Computed values

compound & case & theory & remark & E(0/-1) − Ev, m-HfO₂ [eV] & ε(0/-1) below the conduction band minimum of monoclinic HfO₂ [eV] & (0/-1) charge transition level above the a-SiO₂ VBM [eV] & CTL (0/-1) depth below the a-SiO₂ CBM [eV] & E(-1/-2) − Ev, m-HfO₂ [eV] & ε(-1/-2) below the conduction band minimum of monoclinic HfO₂ [eV] \\
\hline
Si on Hf's site near the interface of monoclinic HfO2(001) on amorphous SiO2 & 5.8 Å into the monoclinic HfO2 from interface 1, at a site bonded to 7 O & HSE06 & one site in one model; this method missed its lab check & 4.93 & 0.75 & 5.49 & 1.98 & 4.95 & 0.74 \\